Calculated properties

* Sr8N4O (F-43m), (001) surface, 10.8 Å film: vdW-DF-cx surface energy 0.76 J/m2
* GeMg₂N₄Sn (#31), copper dopant on a magnesium site (CuMg), 1 in 8: GGA-PBEsol net spin moment of the cell 1 μB, largest spin moment on one atom 0.435 μB
* beta1-Ni₃Si, magnesium dopant on a silicon site (MgSi), 1 in 8: AM05 (remark: doubtful: it includes the strain energy of another functional's geometry) substitution energy 2.16 eV
* GeO₆SrTe (#149): GGA-PBEsol computed band gap 3.14 eV
* AlAs₃BGa (#8), neutral interstitial boron (Bᵢ), 36-atom cell: HSE (remark: doubtful) net spin moment of the cell 0.500 μB, largest spin moment on one atom 0.029 μB
* CuNb₂Se₆ (#12), free-standing 2D crystal, 1 layer: rVV10 energy of formation -0.46 eV/atom
* C₂InPTa₄ (#187), neutral phosphorus-on-carbon antisite defect (PC), 32-atom cell, from the pure elements: GGA-PBEsol defect formation energy 1.65 eV
* C₂V₃ (#127): HSE volume 9.0 Å³/atom
* chalcopyrite Sb₂SnZn, phosphorus dopant on an antimony site (PSb), 1 in 16: r²SCAN mean distance from the doped site to its 4 nearest neighbours 2.509 Å, change in volume per atom -2.009 %
* CaP₂ (#11): r²SCAN lattice constant a 4.299 Å, lattice constant b 3.489 Å, density 2.768 g/cm³, mean distance to the nearest neighbour 2.495 Å, mean distance from P to its 2 nearest neighbours 2.268 Å
* Ag₂MnSbSe₄ (#31), neutral selenium-site vacancy (VSe) (site 1 of 3), 32-atom cell, from the pure elements: GGA-PBEsol defect formation energy 0.89 eV
* AgF₆PtRb (#149): HSE computed widest gap near the Fermi level 4.221 eV, computed gap between filled and empty levels 4.221 eV
* MgY2Rh4P3 (C222): vdW-DF2 density of states within about 0.4 eV of the Fermi level 0.464 states/eV per atom
* HRbS (#160), (11-20) surface, 15.5 Å film: HSE12s computed band gap 3.95 eV
* chalcopyrite AgAlTe₂: GW (G₀W₀@r2SCAN) computed widest gap near the Fermi level 2.059 eV, computed gap between filled and empty levels 2.059 eV; vs observed: band gap 2.27 eV (chalcopyrite, 300 K)
* AsGa₇Sb₆ (#44), tellurium dopant on an antimony site (TeSb) (site 3 of 3), 1 in 12: HSE (remark: doubtful) substitution energy 0.55 eV